hydroxylated α-cristobalite SiO2(101) (single silanols, 4.9 OH/nm²), F atom (bonded to Ga) of intact adsorbed GaF3, adsorbed at a surface density of 0.61 × 10¹⁴ per cm² | r²SCAN+rVV10 | r(F-Ga): 1.73 Å | height above the topmost non-hydrogen atom of the adsorbate-free surface: 2.8 Å